Computed values

I/Ge(100), coverage 9.4 I nm⁻², adsorbed on the clean p(2×2) buckled-dimer reconstruction (1.28 nm² slab cell) was studied in r2SCAN+rVV10 (remark: a rebuilt layer, which a real surface needn't reach; from a provisional projection), where its arithmetic mean of the I-Ge ICOHP over added I atoms bonded to 1 Ge equals -4.69 eV and its ⟨ICOBI⟩(I–Ge), added I, CN_Ge = 1 equals 0.91.